Simulation summary

reaction Ru(CH2CHCH2)(CH2CHCH)(cod)* → Ru(CH2CHCH2)(cod)* + CH2CHCH* on Ru(0001), cod: 1,5-cyclooctadiene by r2SCAN+rVV10//rev-vdW-DF2 (remark: the same calculation in rev-vdW-DF2 missed its lab check) -> activation barrier from the adsorbed reactant 0.73 eV